| Crystal | Symmetry | System | Method | Remark | Result | measured |
|---|---|---|---|---|---|---|
| monoclinic K4Na4SiGe3As8 | No. 5 | - | LDA | doubtful: it includes the strain energy of another functional's geometry | mixing energy relative to KNaGeAs2 and KNaSiAs2 in the Ima2 structure 0.437 meV atom⁻¹ | - |
| rhombohedral MgZnSnGeO6 | No. 146 | - | r2SCAN | doubtful: it includes the strain energy of another functional's geometry | mixing energy relative to MgZnGe2O6 and MgZnSn2O6 in the R3 structure 9.046 meV atom⁻¹ | - |
| ScRu | - | (110) surface slab, ≈9 Å thick, Sc → Hf substitution at the outermost Sc sites | r2SCAN | doubtful: the average over energy may be far from the value at the Fermi level itself, and can even change the other way | near-Fermi-level density of states (DOS, window half-width ≈ 0.2 eV) 0.860 states/eV per atom | - |
| rutile ZnF2 | - | Au(Zn), 1 of 8 replaced | PBE | - | computed energy gap between occupied and unoccupied states 0.470 eV | - |
| trigonal InGaSe2 | No. 164 | two-dimensional structure, 1 layer thick | LDA | doubtful: it includes the strain energy of another functional's geometry | heat of formation -0.46 eV atom⁻¹ | - |
| (001) alpha-cristobalite SiO2 surface | - | film 7.0 angstroms in thickness | r2SCAN | - | EA 4.24 eV | SiO2 (amorphous): electron affinity 0.9 eV (300 K, approximate) |
| (110) CaO surface | - | film 3.4 angstroms in thickness | PET-MAD-S 1.6 (machine-learned potential) | - | surface energy σ 1.41 J/m^2 | CaO (Fm-3m): mean surface energy 1.31 J/m² (heat of solution) |
| Al2InN3 | Cmc21 | neutral Al-on-In antisite, 48-atom cell, from the pure elements | SevenNet-l3i5 (machine-learned potential) | - | formation energy -2.63 eV | - |
| orthorhombic HfTa2ZrNbC5 | No. 44 | - | MACE-MPA-0 (machine-learned potential) | - | cell volume per atom 11.8 Å³/atom | - |
| (100) orthorhombic HfSnO4 surface | No. 65 | film 13.5 angstroms in thickness | MS2 | - | E_vac − E_VBM 7.59 eV | - |
| orthorhombic Cu2CdSnTe4 | No. 42 | - | PBEsol | - | a 8.769 Å; unit-cell edge length b 8.778 Å; cell length c 12.27 Å; density ρ 6.107 g/cm³; mean nearest-neighbour distance 2.619 Å; average nearest-neighbor distance around Te (CN = 4) 2.683 Å | Cu2CdSnTe4 (monoclinic): density 6.14 g/cm³ |
| (010) orthorhombic VTaNbC3 surface | No. 44 | film 4.4 angstroms in thickness | LDA | - | electron work function 3.71 eV | - |
| monoclinic HfZrP2I2 | No. 6 | - | MACE-MPA-0+D3(BJ) (machine-learned potential) | - | mixing energy relative to ZrPI and HfPI in the P3m1 structure -5.877 meV atom⁻¹ | - |
| trigonal BeMg2S2Se | No. 156 | neutral V(Be), 24-site supercell, all Δμ = 0 relative to the elemental phases | MACE-MPA-0 (machine-learned potential) | - | formation energy 3.43 eV | - |
| SnSiS2Te2 | - | two-dimensional structure | vdW-DF-C09 | - | near-Fermi-level density of states (DOS, window half-width ≈ 0.4 eV) 0.337 states/eV per atom | - |
| NiSi | - | (001) surface slab, ≈11 Å thick, Ni → Ti substitution at the outermost Ni sites | PBEsol | - | electron work function 3.89 eV | - |